First-principles data

## cubic ReO₃, wavelength: 633, thickness: 10
r²SCAN, for the best-conducting or the mean polarisation results
first plasmon energy Ep (best-conducting or mean polarisation): 2.32 eV

## NaInSnO4 (Pnma)
r2SCAN results
volume: 12.4 Å3/atom